Computed values

compound; case; functional; remark; zinc-67 quadrupolar coupling C_Q [MHz]
amorphous InGaZnO4 (cooled at 270 K/ps); "Zn atom (bonded to 5 O; 2.65 Å from the defect) at interstitial H (charge +1; as a hydroxyl; nearest metals Ga at 2.6 Å, Zn at 2.7 Å, In at 2.7 Å, In at 3.0 Å and In at 3.0 Å)"; LAK on r2SCAN geometries; "such values missed their lab check; a learned potential made the glass; includes a lasting rearrangement of the glass"; 17.0